First-principles data

With DFT (r2SCAN), we obtain for BiGaO3 (space group Cm) a largest linear electro-optic coefficient of 24.9 pm/V, a (n³r)_max of 292 pm/V and a largest electro-optic n³r normalised to the permittivity along the field of 9.58 pm/V.
Calculations on CaHAsO4·2H2O (space group Cc) with r2SCAN and r2SCAN+rVV10 yield a largest linear electro-optic coefficient of 1.53 pm/V, a (n³r)_max of 6.34 pm/V and a largest electro-optic n³r normalised to the permittivity along the field of 1.03 pm/V.
Calculations on CuMgInTe3 (space group Cm) with r2SCAN and r2SCAN+rVV10 yield a largest linear electro-optic coefficient of 9.17 pm/V, a (n³r)_max of 224 pm/V and a largest electro-optic n³r normalised to the permittivity along the field of 20.6 pm/V.
Calculations on Bi10Ca2O17 (space group P1) with r2SCAN and r2SCAN+rVV10 yield a largest linear electro-optic coefficient of 3.19 pm/V, a (n³r)_max of 40.7 pm/V and a largest electro-optic n³r normalised to the permittivity along the field of 1.27 pm/V.
Calculations on GaO2PS2 (space group C2) with DFT (r2SCAN) yield a largest linear electro-optic coefficient of 3.39 pm/V, a (n³r)_max of 22.8 pm/V and a largest electro-optic n³r normalised to the permittivity along the field of 3.44 pm/V.
With DFT (r2SCAN), we obtain for KBi2CuS4 (space group Cmc21) a largest linear electro-optic coefficient of 38.3 pm/V, a (n³r)_max of 1209 pm/V and a largest electro-optic n³r normalised to the permittivity along the field of 35.7 pm/V.
With r2SCAN and r2SCAN+rVV10, we obtain for Cd2SeS (space group P-4m2) a largest linear electro-optic coefficient of 3.98 pm/V, a (n³r)_max of 58.5 pm/V and a largest electro-optic n³r normalised to the permittivity along the field of 6.21 pm/V.
Calculations on MgCd4S5 (space group I-4) with r2SCAN and r2SCAN+rVV10 yield a largest linear electro-optic coefficient of 2.97 pm/V, a (n³r)_max of 33.5 pm/V and a largest electro-optic n³r normalised to the permittivity along the field of 4.07 pm/V.
With DFT (r2SCAN), we obtain for Ba2HfN4Zr (space group P4mm) a largest linear electro-optic coefficient of 1.69 pm/V, a (n³r)_max of 29.1 pm/V and a largest electro-optic n³r normalised to the permittivity along the field of 0.94 pm/V.
With DFT (r2SCAN), we obtain for ZnIn2GeO6 (space group R3) a largest linear electro-optic coefficient of 3.61 pm/V, a (n³r)_max of 32.8 pm/V and a largest electro-optic n³r normalised to the permittivity along the field of 1.79 pm/V.
Calculations on Ag3Mg2O6Sb (space group P3112) with DFT (r2SCAN) yield a largest linear electro-optic coefficient of 0.00 pm/V, a (n³r)_max of 0.02 pm/V and a largest electro-optic n³r normalised to the permittivity along the field of 0.00 pm/V.
Calculations on BaF12V2 (space group C2) with r2SCAN and r2SCAN+rVV10 yield a largest linear electro-optic coefficient of 3.57 pm/V, a (n³r)_max of 14.2 pm/V and a largest electro-optic n³r normalised to the permittivity along the field of 2.18 pm/V.
Calculations on tungsten dinitride (space group Fd-3m) with DFT (r2SCAN) yield a largest linear electro-optic coefficient of 0.00 pm/V, a (n³r)_max of 0.00 pm/V and a largest electro-optic n³r normalised to the permittivity along the field of 0.00 pm/V.
Calculations on molybdenum difluoride dioxide (space group Pmc21) with r2SCAN and r2SCAN+rVV10 yield a largest linear electro-optic coefficient of 16.4 pm/V, a (n³r)_max of 81.4 pm/V and a largest electro-optic n³r normalised to the permittivity along the field of 15.5 pm/V.
Calculations on potassium monophosphide (space group P212121) with r2SCAN and r2SCAN+rVV10 yield a largest linear electro-optic coefficient of 0.96 pm/V, a (n³r)_max of 10.4 pm/V and a largest electro-optic n³r normalised to the permittivity along the field of 1.29 pm/V.
With r2SCAN and r2SCAN+rVV10, we obtain for lecontite (NH4NaSO4·2H2O) a largest linear electro-optic coefficient of 0.77 pm/V, a (n³r)_max of 2.47 pm/V and a largest electro-optic n³r normalised to the permittivity along the field of 0.50 pm/V.
With DFT (r2SCAN), we obtain for weberite-type Ho3O7Ta a largest linear electro-optic coefficient of 0.72 pm/V, a (n³r)_max of 6.14 pm/V and a largest electro-optic n³r normalised to the permittivity along the field of 0.28 pm/V.
With r2SCAN+rVV10, we obtain for C7H7CaNO6 (space group C2/c) a largest linear electro-optic coefficient of 0.00 pm/V, a (n³r)_max of 0.00 pm/V and a largest electro-optic n³r normalised to the permittivity along the field of 0.00 pm/V.
Calculations on KO12Sb3Zn4 (space group R3) with DFT (r2SCAN) yield a largest linear electro-optic coefficient of 0.29 pm/V, a (n³r)_max of 2.10 pm/V and a largest electro-optic n³r normalised to the permittivity along the field of 0.24 pm/V.
With DFT (r2SCAN), we obtain for AlGa3P4 (space group I-42m) a largest linear electro-optic coefficient of 1.46 pm/V, a (n³r)_max of 38.2 pm/V and a largest electro-optic n³r normalised to the permittivity along the field of 3.50 pm/V.
Calculations on CuGaSSe (space group I212121) with DFT (r2SCAN) yield a largest linear electro-optic coefficient of 2.94 pm/V, a (n³r)_max of 71.0 pm/V and a largest electro-optic n³r normalised to the permittivity along the field of 6.63 pm/V.
With DFT (r2SCAN), we obtain for Al4BaO8Sr (space group Imm2) a largest linear electro-optic coefficient of 0.84 pm/V, a (n³r)_max of 4.03 pm/V and a largest electro-optic n³r normalised to the permittivity along the field of 0.40 pm/V.
With DFT (r2SCAN), we obtain for silver copper sulfide (space group Pnma) a largest linear electro-optic coefficient of 0.00 pm/V, a (n³r)_max of 0.00 pm/V and a largest electro-optic n³r normalised to the permittivity along the field of 0.00 pm/V.
Calculations on F3MoNa3O3 (space group R3) with DFT (r2SCAN) yield a largest linear electro-optic coefficient of 3.56 pm/V, a (n³r)_max of 12.1 pm/V and a largest electro-optic n³r normalised to the permittivity along the field of 2.02 pm/V.
With r2SCAN and r2SCAN+rVV10, we obtain for BaCaMgSb2 (space group Cmc21) a largest linear electro-optic coefficient of 3.23 pm/V, a (n³r)_max of 86.9 pm/V and a largest electro-optic n³r normalised to the permittivity along the field of 4.94 pm/V.
Calculations on CuKO (space group I4/mmm) with DFT (r2SCAN) yield a largest linear electro-optic coefficient of 0.00 pm/V, a (n³r)_max of 0.00 pm/V and a largest electro-optic n³r normalised to the permittivity along the field of 0.00 pm/V.
With DFT (r2SCAN), we obtain for zinc blende beryllium polonide a largest linear electro-optic coefficient of 1.05 pm/V, a (n³r)_max of 25.6 pm/V, a largest electro-optic n³r normalised to the permittivity along the field of 2.63 pm/V and a refractive index of 2.894.
Calculations on barium calcium carbonate (space group P321) with DFT (r2SCAN) yield a largest linear electro-optic coefficient of 0.54 pm/V, a (n³r)_max of 2.56 pm/V and a largest electro-optic n³r normalised to the permittivity along the field of 0.33 pm/V.
With r2SCAN and r2SCAN+rVV10, we obtain for Cu3STaTe3 (space group R3m) a largest linear electro-optic coefficient of 1.62 pm/V, a (n³r)_max of 39.5 pm/V and a largest electro-optic n³r normalised to the permittivity along the field of 4.55 pm/V.
Calculations on Ca4P2Te (space group I-42d) with r2SCAN and r2SCAN+rVV10 yield a largest linear electro-optic coefficient of 1.46 pm/V, a (n³r)_max of 30.7 pm/V and a largest electro-optic n³r normalised to the permittivity along the field of 1.71 pm/V.
With DFT (r2SCAN), we obtain for As2CaSi (space group I-42d) a largest linear electro-optic coefficient of 7.04 pm/V, a (n³r)_max of 213 pm/V and a largest electro-optic n³r normalised to the permittivity along the field of 5.44 pm/V.
With r2SCAN and r2SCAN+rVV10, we obtain for AuBaSbSr (space group F-43m) a largest linear electro-optic coefficient of 1.85 pm/V, a (n³r)_max of 124 pm/V, a largest electro-optic n³r normalised to the permittivity along the field of 4.53 pm/V and a refractive index of 4.064.